{"formula": "C2Hf4N3Ti", "sg": "R3m", "xc": "r²SCAN", "formation energy [eV per atom]": -1.61}
{"formula": "GeOs", "sg": "P213", "case": "on the lattice of OsSi", "xc": "HSE", "calculated E_g^dir [eV]": 0.905}
{"formula": "Na2Ag2SeTe", "sg": "P4mm", "xc": "PBE+D3", "remark": "doubtful: the gap is so narrow that the bands may be inverted", "conduction-band effective mass [m_e]": 0.06}
{"formula": "Co12Nb3Ta", "sg": "Pmm2", "case": "-2.4% uniaxial strain along [010]", "xc": "GGA-PBEsol", "longest Ta–neighbour distance in the first coordination sphere [Å]": 2.578, "average transverse strain [%]": 0.665}
{"formula": "InLiO", "sg": "P4/mmm", "xc": "GGA-PBEsol", "volume per atom [Å3/atom]": 13.2}
{"formula": "BrC2Y3", "sg": "P-3m1", "xc": "GW (G₀W₀@PBE)", "calculated electronic band gap [eV]": 0.34}
{"formula": "PdNiSi2", "sg": "P21/m", "case": "+2% biaxial strain in the (001) plane", "xc": "GGA-PBE", "density of states within about 0.2 eV of the Fermi energy [states/eV per atom]": 0.308, "strain energy per atom [meV atom⁻¹]": 7.576, "avg. in-plane stress (+ = tension) [GPa]": 4.310}
{"formula": "GeO2Sn", "sg": "P4mm", "xc": "GGA-PBEsol", "single-crystal elastic constant C33 [GPa]": 48.06, "single-crystal elastic constant C44 [GPa]": 27.93}